Au₂CdMn (Fm3̄m) | r2SCAN meta-GGA | elastic tensor component C12 109.7 GPa | elastic tensor component C44 56.75 GPa | maximum local spin moment 4.252 μB | Hill-averaged Poisson ratio 0.403